DFT results

crystal	system	theory	remark	⁹¹Zr hyperfine interaction tensor eigenvalue closest to zero [MHz]	⁹¹Zr hyperfine interaction tensor eigenvalue of second-largest magnitude [MHz]	A(⁹¹Zr) principal value (largest in magnitude) [MHz]
monoclinic zirconium(IV) oxide	arsenic substitutional on oxygen, charge +2, spin 1/2, on the O site with 3 Zr at a mean 2.09 Å, about C1 symmetry, nucleus: Zr with 6 O at 2.05 to 2.21 Å and 1 As at 2.58 Å, 2.58 Å from the atom with the most spin	HSE06 hybrid DFT	this charge is never the stable one; the isotropic part is numerically unsure by about 3 MHz; the isotropic part lacks core polarization	-0.22	-2.29	-18.0